- hexagonal CaHfCu4Al2 (P-6m2): r2SCAN meta-GGA bare plasma frequency ω_pl 3.86 eV, rms electron group velocity at E_F 4.79 ×10⁵ m/s, product of electrical resistivity ρ and carrier mean free path λ 17.7 ×10⁻¹⁶ Ω m², ω_p,min 2.15 eV, largest principal plasma frequency 4.48 eV, ρ × λ (best axis) 13.9 ×10⁻¹⁶ Ω m²
- rhombohedral Mg2TiSnO6 (R3): r2SCAN meta-GGA enthalpy of formation -2.75 eV/atom
- tetragonal RbLi2Cd2F7 (I4/mmm): r2SCAN meta-GGA E_hull 83 meV/atom, atomisation energy per atom 3.74 eV/atom, mass per unit volume 4.50 g/cm³
- cubic Rb2PoCl6 (Fm-3m): r2SCAN+rVV10 Rb-site V_zz 0.00 ×10²¹ V/m², Po-site V_zz 0.00 ×10²¹ V/m², Cl-site V_zz 13.2 ×10²¹ V/m², asymmetry parameter of the electric field gradient at Cl 0.00, Cl NQCC (absolute value) 26.0 MHz, highest pure quadrupole resonance frequency of chlorine 13.0 MHz
- orthorhombic Ba6TeS4 (Cmcm): r2SCAN+rVV10 Te-site V_zz -7.66 ×10²¹ V/m², asymmetry parameter of the electric field gradient at Te 0.98
- triclinic C16H16CuN2O5 (P-1): r2SCAN+rVV10 number of electrons in occupied 2p states per C atom 2.6, normalized first moment of the occupied C 2p projected density of states about the VBM -5.35 eV, number of electrons in occupied 2p states per O atom 4.8, normalized first moment of the occupied O 2p projected density of states about the VBM -3.60 eV
- triclinic C16H26Co2O4P2 (P-1): r2SCAN+rVV10 shifted to the HSE06 gap index of refraction at 36° to the a-axis for a wavelength of 589 nm 1.74, n (λ = 589 nm, E at 39° to b) 1.82, refractive index at 589 nm at 48° to the c axis 1.89
- AgScSe2 (P212121): r2SCAN meta-GGA average Bader volume of Ag 20.6 Å3, average Bader volume of Sc 10.9 Å3, average Bader volume of Se 28.9 Å3